According to DFT (r2SCAN), monoclinic SnMg3Li2S6 (C2/m, no. 12) has a formation energy per atom of -1.34 eV/atom.
At the DFT (r2SCAN) level, orthorhombic CoFe5B2(110) surface (Pmmm, no. 47) shows a surface energy per unit area of 2.57 J m-2.